DFT (PBEsol) run on In3BiSb4O12 in P1 (remark: doubtful: the cell and its end members may not have kept one structure) finished: BiSbO3–InSbO3 mixing energy (Pna21 endmembers as reference) = 14.91 meV atom⁻¹